{"formula": "rubidium lutetium selenide (RbLuSe2)", "sg": "R-3m, No. 166", "case": "under uniaxial strain of -1.5% in the [0001] direction", "xc": "PBE", "theoretical band gap Eg [eV]": 2.06}
{"formula": "cobalt platinum nickel silicide (CoPt2NiSi4)", "sg": "Pm, No. 6", "case": "P = 1.5 GPa", "xc": "MS2", "theoretical band gap Eg [eV]": 0.00}
{"formula": "potassium scandium vanadium phosphide (KSc3VP4)", "sg": "P-43m, No. 215", "case": "under biaxial strain of -1.2% in the (001) plane", "xc": "PBEsol", "theoretical band gap Eg [eV]": 0.00}
{"formula": "barium titanium tin oxide (Ba2TiSnO6)", "sg": "Fm-3m, No. 225", "xc": "HSE06", "theoretical band gap Eg [eV]": 4.59}